Computed values

LiScPtGe in F-43m, Si substituting for Ge, 1 in 8 | DFT-HSE06 | calculated widest band gap in the vicinity of the Fermi level: 1.376 eV | calculated occupied-unoccupied gap: 1.376 eV
Sr3AsClBr2 in P4/mmm, point defect Se_Br, 1 of 8 replaced | M11 (remark: doubtful: the k-mesh, or the interpolation on it, may be too coarse) | calculated widest band gap in the vicinity of the Fermi level: 3.487 eV | total spin moment per cell: 1 μ_B | maximum local spin moment: 0.115 μ_B
Fr2NiCl6 in Fm-3m, neutral point defect Cl_Ni, 36 atoms per supercell | DFT-HSE06 | calculated widest band gap in the vicinity of the Fermi level: 1.639 eV | calculated occupied-unoccupied gap: 0.000 eV
In2S3 in R-3c, As substituting for S, 1 in 18 | evGW0@r²SCAN | calculated widest band gap in the vicinity of the Fermi level: 0.492 eV | calculated occupied-unoccupied gap: 0.492 eV; vs measured: undoped In2S3 (β, I41/amd): band gap 2.0 eV (direct)